DFT results

We ran r2SCANh on Th2MgZnAs2N2 in P-4m2 and found that its mean atomic volume is 19.5 Å³/atom. When RbHf4Ta2N9 in P-1 is calculated with r2SCAN meta-GGA, the mean atomic volume is 16.2 Å³/atom. When Na2CaMn2V2SiO12 in I41/acd is calculated with r2SCAN meta-GGA, the ρ_calc is 3.80 g/cm3, the energy above the convex hull of competing phases is 5 meV/atom and the cohesive energy (E_coh) is 5.54 eV/atom. We ran r2SCAN meta-GGA on WNiP2 in Pmn21 and found that its mean atomic volume is 13.6 Å³/atom. We ran r2SCAN meta-GGA on Co2Si in I4/mcm and found that its ρ_calc is 7.37 g/cm3, its energy above the convex hull of competing phases is 164 meV/atom, its cohesive energy (E_coh) is 4.84 eV/atom and its Fermi-level density of states is 0.27 per eV per atom. Experiment gives Co2Si (Pnma) a density of 7.28 g/cm³ (273 K). When V3Pd22In7 in Fmmm is calculated with r2SCAN meta-GGA, the magnetic moment per atom is 0.01 μ_B/atom. We ran HSE06 hybrid DFT on Pb4O7 in P-1 and found that its formation enthalpy is -0.76 eV/atom. When Ca4Bi6O13 in Amm2 is calculated with r2SCAN meta-GGA, the ρ_calc is 7.19 g/cm3, the energy above the convex hull of competing phases is 4 meV/atom and the cohesive energy (E_coh) is 4.55 eV/atom. When Ta3Cu2C2 in R-3m is calculated with r2SCAN meta-GGA, the ρ_calc is 12.79 g/cm3, the cohesive energy (E_coh) is 7.02 eV/atom and the Fermi-level density of states is 0.465 per eV per atom. When the (100) surface of defect chalcopyrite CdIn2Te4 in I-4 is calculated with r2SCAN+rVV10, the surface energy γ is 0.50 J m-2. When CaYO2 in P4/mmm is calculated with r2SCAN+rVV10, the bulk modulus B is 146 GPa. We ran r2SCAN+rVV10 on the (10-14) face of MoN2 in R-3m and found that its surface energy γ is 1.43 J m-2.